Simulation summary

Calculations on tetragonal Be1 Mg1 Te4 Zn2 (I-42m, no. 121) with HSE06 with spin-orbit coupling where it matters, at 300 K yield a hole density-of-states effective mass (HSE06) of 0.72 m0.